## Ho6O12W in R-3
r2SCAN results
root-mean-square displacement of holmium along the c axis at 298 K: 0.063 Å
root-mean-square displacement of holmium perpendicular to the c axis at 298 K: 0.066 Å
root-mean-square displacement of tungsten along the c axis at 298 K: 0.056 Å
root-mean-square displacement of tungsten perpendicular to the c axis at 298 K: 0.055 Å
root-mean-square displacement of oxygen along the c axis at 298 K: 0.076 Å
root-mean-square displacement of oxygen perpendicular to the c axis at 298 K: 0.079 Å